Computed values

[DFT (r2SCAN)] CeLi₂N₂ (P3̄m1, #164), C_N, site fraction 1/12: total spin moment per cell = 1 μB, maximum local spin moment = 0.307 μB
[DFT (PBEsol)] TaWMo3N5 (P3m1), Mn substituting for W, 1 in 4 (remark: doubtful): total spin moment per cell = 3 μB